DFT results

r2SCAN+rVV10 with HSE06 band edges run on tetragonal LiOH (001)/orthorhombic inverse perovskite Sr3SiO (010) junction finished: valence offset (film less substrate) = -5.37 eV, conduction offset (film less substrate) = 0.130 eV
r2SCAN+rVV10 with HSE06 band edges run on tetragonal LaOCl (001)/rhombohedral NaYS2 (10-14) junction finished: valence offset (film less substrate) = -1.79 eV, conduction offset (film less substrate) = 0.627 eV
r2SCAN+rVV10 with HSE06 band edges run on rhombohedral Sb2Te3 (0001)/trigonal Pd3P2S8 (0001) junction finished: valence offset (film less substrate) = 2.03 eV, conduction offset (film less substrate) = -0.282 eV
r2SCAN+rVV10 with HSE06 band edges run on tetragonal LaOBr (001)/orthorhombic Sb2Se3 (100) junction finished: valence offset (film less substrate) = -2.17 eV, conduction offset (film less substrate) = 1.52 eV
r2SCAN+rVV10 with HSE06 band edges run on trigonal CaZn2P2 (0001)/InSe (0001) (P6_3/mmc) junction finished: valence offset (film less substrate) = 1.39 eV, conduction offset (film less substrate) = 1.77 eV
r2SCAN+rVV10 with HSE06 band edges run on rhombohedral MgTiO3 (0001)/tetragonal GeO2 (101) junction finished: valence offset (film less substrate) = 1.64 eV, conduction offset (film less substrate) = 3.16 eV
r2SCAN+rVV10 with HSE06 band edges run on hexagonal BeO (11-20)/trigonal SiO2 (01-11) junction finished: valence offset (film less substrate) = -0.440 eV, conduction offset (film less substrate) = 1.29 eV
r2SCAN+rVV10 with HSE06 band edges run on Fm-3m SrS(100) on P3121 Te(10-10) finished: valence offset (film less substrate) = -0.851 eV, conduction offset (film less substrate) = 2.15 eV
r2SCAN+rVV10 with HSE06 band edges run on InSe (0001) (P6_3/mmc)/orthorhombic Ag3PSe4 (010) junction finished: valence offset (film less substrate) = 0.0178 eV, conduction offset (film less substrate) = -0.188 eV
r2SCAN+rVV10 with HSE06 band edges run on B1 MgO (100)/tetragonal SrS2 (100) junction, coincidence cell 4 finished: valence offset (film less substrate) = -1.77 eV, conduction offset (film less substrate) = 2.55 eV
r2SCAN+rVV10 with HSE06 band edges run on Fm-3m LiF(100) on I-43m Ca4Al6O13(100) finished: valence offset (film less substrate) = -3.57 eV, conduction offset (film less substrate) = 2.68 eV
r2SCAN+rVV10 with HSE06 band edges run on hexagonal WSe2 (0001)/hexagonal InGaO3 (0001) junction finished: valence offset (film less substrate) = 2.67 eV, conduction offset (film less substrate) = 0.786 eV
r2SCAN+rVV10 with HSE06 band edges run on matlockite-type NdOCl (001)/orthorhombic perovskite BaTiO3 (100) junction (remark: 4f levels left out) finished: valence offset (film less substrate) = -1.26 eV, conduction offset (film less substrate) = 1.16 eV
r2SCAN+rVV10 with HSE06 band edges run on cubic CaSe (100)/tetragonal KGa3 (112) junction finished: valence offset (film less substrate) = -1.56 eV, conduction offset (film less substrate) = 0.768 eV
r2SCAN+rVV10 with HSE06 band edges run on B1 MgO (100)/tetragonal AgLaOS (102) junction finished: valence offset (film less substrate) = -1.52 eV, conduction offset (film less substrate) = 2.77 eV
r2SCAN+rVV10 with HSE06 band edges run on cubic CaS (100)/B3 AlSb (100) junction finished: valence offset (film less substrate) = -1.99 eV, conduction offset (film less substrate) = -0.153 eV